crystal  symmetry  case  functional  remark  surface energy [J/m²]
Ba2NiCu(11-20) slab  R3m  thickness t = 4.3 Å  HISS  doubtful: it includes the strain energy of another functional's geometry  0.45